Simulation summary

Within PBEsol ΔSCF on r2SCAN+rVV10 geometries, a surface Al atom (bonded to 3 O, and to O of the adsorbate; 0.3 Å above the adsorbate-free surface's top heavy atom) beside intact adsorbed acetone on bare α-Al2O3(0001) (coverage 0.73 per nm²) is found to have an Al 2p3/2 binding energy shift relative to the substrate peak of -0.10 eV.

A surface Al atom (bonded to 6 Ru and 4 Al, and to As of the adsorbate; level with the adsorbate-free surface's top heavy atom) beside reacted AsH3 (split into AsH (on Al and Ru) and 2 × H (on Ru)) on clean RuAl(110) (coverage 1.00 per nm²) was studied in PBEsol ΔSCF on r2SCAN+rVV10 geometries (remark: its lab check passed, but had no case like this; other products may be lower), where its Al 2p3/2 binding energy shift relative to the substrate peak equals 0.42 eV.

Within r2SCAN ΔSCF on r2SCAN+rVV10 geometries, an Al atom (bonded to H and 2 C, and to O of the surface) of intact adsorbed AlHMe2 on α-cristobalite SiO2(101) slab with single (Q3) silanols at a coverage of 4.9 nm⁻² (coverage 0.61 per nm²) (remark: not checked against measurements) is found to have a core-level Al 2p3/2 binding-energy shift (relative to Al bonded to H and 2 C in gaseous AlHMe2) of -1.12 eV, an initial-state part of the Al 2p3/2 shift (relative to Al bonded to H and 2 C in gaseous AlHMe2) of -0.14 eV and a final-state (screening) part of the Al 2p3/2 shift (relative to Al bonded to H and 2 C in gaseous AlHMe2) of -0.98 eV.

Within HSE06 ΔSCF on r2SCAN+rVV10 geometries, an Al atom (bonded to C and 2 Cl) of gaseous dichloro(methyl)aluminium (AlMeCl2) (isolated molecule) (remark: its lab check passed, but lacked some of these elements) is found to have an EB(Al 2p3/2) − EB(Al 2p3/2 of Al bonded to 3 Cl in gas-phase AlCl3) of -1.10 eV.